First-principles data

Q: What does r2SCAN+rVV10, averaged at 300 K give for BaTiS3 (space group P63mc)?
A: The mean hole mass is 0.72 mₑ.

Task: estimate the a calculation of effective masses (r2SCAN on HSE06's structure, without spin-orbit coupling) result for NaZnP (space group Pnma).
Answer: mean hole mass 0.80 mₑ, density-of-states mass of the electrons 1.10 mₑ, electron mass in the lightest direction 0.24 mₑ, electron mass in the heaviest direction 1.17 mₑ, electrons' distance to the next band at their edge 0.02 eV and density-of-states mass of the holes 1.26 mₑ

Task: estimate the r2SCAN+D4, averaged at 300 K result for MoSeS (space group P-6m2).
Answer: mean hole mass 0.85 mₑ

Task: estimate the r2SCAN, averaged at 300 K result for Sr5Mg6Hg4P10 (space group C2/m).
Answer: mean hole mass 0.39 mₑ

Q: What does r2SCAN+D4, averaged at 300 K give for BiSI (space group P3m1)?
A: The mean hole mass is 1.07 mₑ.

Task: estimate the r2SCAN, averaged at 300 K result for Ba2HfS4 (space group I4/mmm).
Answer: mean hole mass 1.04 mₑ

Q: What does r2SCAN+rVV10, averaged at 300 K give for TlAgS (space group Pnma)?
A: The mean hole mass is 0.79 mₑ.

Q: What does a calculation of effective masses (r2SCAN on HSE06's structure, without spin-orbit coupling) give for LiGeBO4 (space group I-4)?
A: The mean hole mass is 4.98 mₑ, the density-of-states mass of the electrons is 0.59 mₑ, the electron mass in the lightest direction is 0.54 mₑ, the electron mass in the heaviest direction is 0.63 mₑ, the electrons' distance to the next band at their edge is 2.94 eV and the density-of-states mass of the holes is 15.30 mₑ.

Task: estimate the r2SCAN+rVV10, averaged at 300 K result for Ag5VS4Cl2 (space group Amm2).
Answer: mean hole mass 0.71 mₑ

Q: What does a calculation of effective masses (r2SCAN on HSE06's structure, without spin-orbit coupling) give for AgScSe2 (space group R-3m)?
A: The mean hole mass is 0.37 mₑ, the density-of-states mass of the electrons is 2.96 mₑ, the electron mass in the lightest direction is 1.05 mₑ, the electron mass in the heaviest direction is 1.94 mₑ, the electrons' distance to the next band at their edge is 1.38 eV and the density-of-states mass of the holes is 0.73 mₑ.

Experimentally, ZnGeP2 (I-42d) has a hole mass of 0.5 m_e (260 to 430 K, transport).
Q: What does r2SCAN, averaged at 300 K give for chalcopyrite ZnGeP2 (space group I-42d)?
A: The mean hole mass is 0.39 mₑ.

Q: What does r2SCAN+rVV10, averaged at 300 K give for Li2BaSiSe4 (space group I-42m)?
A: The mean hole mass is 0.79 mₑ.

Task: estimate the r2SCAN, averaged at 300 K result for AgMgInBr6 (space group P312).
Answer: mean hole mass 1.66 mₑ

Q: What does r2SCAN+rVV10, averaged at 300 K give for GeP2 (space group Pmc21)?
A: The mean hole mass is 0.81 mₑ.

Q: What does a calculation of effective masses (r2SCAN on HSE06's structure, without spin-orbit coupling) give for Mg2ScSbO6 (space group R3)?
A: The mean hole mass is 4.91 mₑ, the density-of-states mass of the electrons is 0.52 mₑ, the electron mass in the lightest direction is 0.51 mₑ, the electron mass in the heaviest direction is 0.61 mₑ, the electrons' distance to the next band at their edge is 1.40 eV and the density-of-states mass of the holes is 14.38 mₑ.

Task: estimate the r2SCAN+rVV10, averaged at 300 K result for KCaI3 (space group Pnma).
Answer: mean hole mass 1.58 mₑ

Task: estimate the a calculation of effective masses (r2SCAN on HSE06's structure, without spin-orbit coupling) result for ZnAlSbSe (space group R3m).
Answer: mean hole mass 0.41 mₑ, density-of-states mass of the electrons 0.14 mₑ, electron mass in the lightest direction 0.13 mₑ, electron mass in the heaviest direction 0.16 mₑ, electrons' distance to the next band at their edge 2.18 eV and density-of-states mass of the holes 1.01 mₑ

Task: estimate the r2SCAN+D4, averaged at 300 K result for LiAuS (space group Fddd).
Answer: mean hole mass 0.75 mₑ

Q: What does r2SCAN, averaged at 300 K give for AlPS4 (space group P-42c)?
A: The mean hole mass is 1.48 mₑ.

Task: estimate the r2SCAN+rVV10, averaged at 300 K result for ThCoBi (space group F-43m).
Answer: mean hole mass 1.29 mₑ

Q: What does r2SCAN, averaged at 300 K give for Cd2ZnGe3O9 (space group P-3)?
A: The mean hole mass is 4.99 mₑ.

Task: estimate the r2SCAN, averaged at 300 K result for Ba2HfO4 (space group I4/mmm).
Answer: mean hole mass 1.81 mₑ

Task: estimate the r2SCAN+rVV10, averaged at 300 K result for Bi2ThO3S2 (space group P4/nmm).
Answer: mean hole mass 0.20 mₑ

Q: What does a calculation of effective masses (r2SCAN on HSE06+D3's structure, without spin-orbit coupling) give for GaSI (space group Pca21)?
A: The mean hole mass is 2.40 mₑ, the density-of-states mass of the electrons is 0.61 mₑ, the electron mass in the lightest direction is 0.42 mₑ, the electron mass in the heaviest direction is 0.90 mₑ, the electrons' distance to the next band at their edge is 0.26 eV and the density-of-states mass of the holes is 3.47 mₑ.